Calculated properties

Compound, Space group, Functional, Result
NiNa6I8, "Fm-3m, No. 225", r2SCAN+U+rVV10, Ni spin moment magnitude (with SOC) 1.59 μ_B
V2NbSe6, "C2/m, No. 12", r2SCAN+rVV10, N_4d(EF) of Nb in states/(eV·Nb atom) 0.27; N_3d(EF) of V in states/(eV·V atom) 1.61; N_4p(EF) of Se in states/(eV·Se atom) 0.15